Calculated properties

gaseous AgBr, name: silver monobromide
functional: ωB97M-V//ωB97X-D3(BJ)
change in the cation's energy on relaxing from the neutral's geometry: -0.08 eV
change in the anion's energy on relaxing from the neutral's geometry: -0.10 eV

gaseous PH2Me, name: methylphosphine
functional: ωB97M-V//ωB97X-D3(BJ)
change in the cation's energy on relaxing from the neutral's geometry: -0.68 eV

gaseous BH2(OH), name: hydroxyborane
functional: ωB97M-V//ωB97X-D3(BJ)
change in the cation's energy on relaxing from the neutral's geometry: -0.78 eV

gaseous GeF2Cl2, name: dichlorodifluorogermane
functional: ωB97M-V//ωB97X-D3(BJ)
change in the cation's energy on relaxing from the neutral's geometry: -0.64 eV
change in the anion's energy on relaxing from the neutral's geometry: -1.54 eV

gaseous ScMe2(OH), name: hydroxodimethylscandium
functional: ωB97M-V//ωB97X-D3(BJ)
change in the cation's energy on relaxing from the neutral's geometry: -0.68 eV
change in the anion's energy on relaxing from the neutral's geometry: -0.17 eV

gaseous [AlI3]2, name: aluminium triiodide dimer
functional: ωB97M-V//ωB97X-D3(BJ)
change in the cation's energy on relaxing from the neutral's geometry (the cation is rearranged): -0.91 eV
change in the anion's energy on relaxing from the neutral's geometry (the anion is rearranged): -1.34 eV

gaseous BiBr3, name: bismuth tribromide
functional: ωB97M-V//ωB97X-D3(BJ)
change in the cation's energy on relaxing from the neutral's geometry: -0.49 eV
change in the anion's energy on relaxing from the neutral's geometry: -1.39 eV

gaseous TiCl2I, name: dichloroiodotitanium
functional: ωB97M-V//ωB97X-D3(BJ)
change in the cation's energy on relaxing from the neutral's geometry: -0.23 eV
change in the anion's energy on relaxing from the neutral's geometry: -0.43 eV